DFT results

[HSE] Au1 Cs1 Hg1 Te2 in Cmme: lattice parameter a = 7.341 Å, unit-cell edge length b = 14.74 Å, cell length c = 7.198 Å, ρ = 6.700 g/cm^3, ⟨d_NN⟩ = 2.936 Å